Computed values

When Sr$_4$As$_2$Te (space group Fd$\bar{3}$m, #227) is calculated with PBEsol, the elastic stiffness c44 is 10.21 GPa and the Poisson's ratio (Voigt–Reuss–Hill average) is 0.416.